Simulation summary

Compound; Space group; Case; Theory; Result
tetragonal Zr2Ag3; P4/nmm; biaxially strained by +1% in the (100) plane; DFT-r2SCAN; lowest ω_opt(Γ) (< 0 if imaginary) 53.25 cm⁻¹
tetragonal MgAg2Sn; P4/mmm; -; DFT-r2SCAN; "lowest ω_opt(Γ) (< 0 if imaginary) 70.27 cm⁻¹; phonon-induced electrical resistivity parallel to the basal plane at 300 K 7.672 micro-ohm cm; phonon-limited resistivity along the c axis at 300 K 6.884 micro-ohm cm; λ_ep 0.369; mean free path l_e of conduction electrons at 300 K 14.83 nm"